* SnGe5N8 (R-3m), C substituting for N (next to 4 Ge), 1 in 16: PBE+D3 calculated widest gap near the Fermi level 1.026 eV, calculated gap between filled and empty levels 0.000 eV